Simulation summary

GGA-PBEsol predicts that SnZr4Sc (space group Cmmm) has a lowest optical phonon at the zone centre (negative if imaginary) of 101.8 cm⁻¹.
HSEsol predicts that AgLa3N3 (space group P4/mmm) has a computed band gap of 0.00 eV.
HSE gives Ga3Mg (space group Pm-3m) a computed band gap of 0.00 eV.
GGA-PBEsol predicts that ordered Hf0.5Zr1.5Ag (space group P4mm) has an elastic constant C33 of 145.6 GPa, an elastic constant C44 of 71.38 GPa, a Poisson's ratio (Hill average) of 0.328, a longitudinal speed of sound in a polycrystal of 4.399 km/s, a transverse speed of sound in a polycrystal of 2.224 km/s and an elastic Debye temperature of 271.6 K.